formula & space group & theory & remark & bulk modulus [GPa] \\
\hline
MoNi8 & I4/mmm & EAM (force field) & - & 170 \\
HfZrSiGeO8 & I-4m2 & DFT (r2SCAN) & - & 226 \\
Mn2Ge & P-62m & MACE-MPA-0 (machine-learned potential) & doubtful: it relaxed to a cell whose proportions differ from the given one's by over 8% & 99 \\
orthorhombic BaSrMgAs$_{2}$ & Cmc2$_{1}$ & PET-MAD-S 1.6 (machine-learned potential) & - & 38 \\
triclinic Zn$_{4}$SnGe$_{3}$N$_{8}$ & P1 & PET-OMat-S+D3(BJ) (machine-learned potential) & - & 158 \\
Au5Ag2Cu & I4/mmm & PET-OMAD-S (machine-learned potential) & - & 144 \\
tetragonal NbRu$_{5}$Si$_{4}$ & P4/mmm & PET-OMAD-S (machine-learned potential) & - & 243 \\
orthorhombic Zr$_{6}$NbRh$_{5}$ & Immm & DFT (PBEsol) & - & 174 \\